Computed values

MAX-phase Ti2GaN / r2SCAN / volume 12.9 Å³/atom
Tl2NiMnO6 (space group Ibca) / r2SCAN+U / volume 12.2 Å³/atom